antipolar orthorhombic (Pbca) Hf0.5Zr0.5O2 with Si on 6.25% of the cation sites, stress-free, one quasi-random Hf15Zr15Si2O64 cell
functional: LDA
remark: not checked against measurements
short lattice constant of the pseudocubic cell: 4.951 Å
intermediate edge length of the pseudocubic cell: 5.010 Å
long-axis lattice parameter of the pseudocubic cell: 5.154 Å

antipolar o-Hf$_{0.5}$Zr$_{0.5}$O$_{2}$ (Pbca) with 6.25% Ga cation substitution compensated by 1.56% vacancies on the O sublattice, +1% biaxial strain relative to the polar phase's (001) plane, lowest-energy orientation for this phase, one Hf$_{15}$Zr$_{15}$Ga$_{2}$O$_{63}$ SQS cell
functional: LDA
remark: not checked against measurements
short lattice constant of the pseudocubic cell: 4.923 Å
intermediate edge length of the pseudocubic cell: 5.035 Å
long-axis lattice parameter of the pseudocubic cell: 5.237 Å

Al/V co-doped tetragonal HfO$_{2}$ (P42/nmc) with 3.12% Al and 3.12% V on the cation sites, stress-free, Hf$_{30}$AlVO$_{64}$ SQS supercell, one configuration
functional: LDA
remark: not checked against measurements; the tetragonal cell is distorted, and is tetragonal only on average
short lattice constant of the pseudocubic cell: 5.000 Å
intermediate edge length of the pseudocubic cell: 5.003 Å
long-axis lattice parameter of the pseudocubic cell: 5.114 Å

antipolar orthorhombic (Pbca) ZrO2 with Sc on 6.25% of the cation sites and compensating vacancies on 1.56% of the O sites, clamped to the polar phase's (111) plane at -2% biaxial strain, in its own lowest orientation, one quasi-random Zr30Sc2O63 cell
functional: LDA
remark: not checked against measurements
short lattice constant of the pseudocubic cell: 4.960 Å
intermediate edge length of the pseudocubic cell: 5.007 Å
long-axis lattice parameter of the pseudocubic cell: 5.159 Å

antipolar orthorhombic (Pbca) ZrO2 with Ba on 3.12% of the cation sites and compensating vacancies on 1.56% of the O sites, clamped to the polar phase's (111) plane at -1% biaxial strain, in its own lowest orientation, one quasi-random Zr31BaO63 cell
functional: LDA
remark: not checked against measurements
short lattice constant of the pseudocubic cell: 4.983 Å
intermediate edge length of the pseudocubic cell: 5.048 Å
long-axis lattice parameter of the pseudocubic cell: 5.211 Å

O-deficient, Gd-doped monoclinic ZrO$_{2}$ (P21/c), 6.25% of cation sites holding Gd and 1.56% of O sites empty for charge neutrality, +3% biaxial strain relative to the polar phase's (001) plane, lowest-energy orientation for this phase, one Zr$_{30}$Gd$_{2}$O$_{63}$ SQS cell
functional: LDA
remark: not checked against measurements
short lattice constant of the pseudocubic cell: 5.098 Å
intermediate edge length of the pseudocubic cell: 5.194 Å
long-axis lattice parameter of the pseudocubic cell: 5.372 Å

tetragonal ZrO$_{2}$ (P42/nmc), epitaxially strained to the (111) plane of the polar phase at 0% biaxial strain, in its own lowest-energy orientation
functional: GGA-PBEsol
remark: not checked against measurements
short lattice constant of the pseudocubic cell: 5.068 Å
intermediate edge length of the pseudocubic cell: 5.070 Å
long-axis lattice parameter of the pseudocubic cell: 5.192 Å

La/W co-doped tetragonal ZrO$_{2}$ (P42/nmc) with 6.25% La and 3.12% W on the cation sites, stress-free, Zr$_{29}$La$_{2}$WO$_{64}$ SQS supercell, one configuration
functional: r²SCAN
remark: not checked against measurements
short lattice constant of the pseudocubic cell: 5.135 Å
intermediate edge length of the pseudocubic cell: 5.135 Å
long-axis lattice parameter of the pseudocubic cell: 5.259 Å

antipolar orthorhombic (Pbca) ZrO2 with Ga on 6.25% of the cation sites and Nb on 6.25% of the cation sites, stress-free, one quasi-random Zr28Ga2Nb2O64 cell
functional: GGA-PBEsol
remark: not checked against measurements
short lattice constant of the pseudocubic cell: 4.995 Å
intermediate edge length of the pseudocubic cell: 5.052 Å
long-axis lattice parameter of the pseudocubic cell: 5.222 Å

tetragonal (P42/nmc) HfO2 with Sc on 12.5% of the cation sites and compensating vacancies on 3.12% of the O sites, stress-free, one quasi-random Hf28Sc4O62 cell
functional: LDA
remark: not checked against measurements; the tetragonal cell is distorted, and is tetragonal only on average
short lattice constant of the pseudocubic cell: 5.012 Å
intermediate edge length of the pseudocubic cell: 5.012 Å
long-axis lattice parameter of the pseudocubic cell: 5.063 Å

tetragonal (P42/nmc) ZrO2 with Ca on 3.12% of the cation sites and compensating vacancies on 1.56% of the O sites, clamped to the polar phase's (001) plane at -3% biaxial strain, in its own lowest orientation, one quasi-random Zr31CaO63 cell
functional: r2SCAN+rVV10
remark: not checked against measurements
short lattice constant of the pseudocubic cell: 4.913 Å
intermediate edge length of the pseudocubic cell: 5.115 Å
long-axis lattice parameter of the pseudocubic cell: 5.237 Å

monoclinic (P21/c) HfO2 with Sc on 9.38% of the cation sites and P on 9.38% of the cation sites, stress-free, one quasi-random Hf26Sc3P3O64 cell
functional: GGA-PBEsol
remark: not checked against measurements
short lattice constant of the pseudocubic cell: 5.086 Å
intermediate edge length of the pseudocubic cell: 5.129 Å
long-axis lattice parameter of the pseudocubic cell: 5.309 Å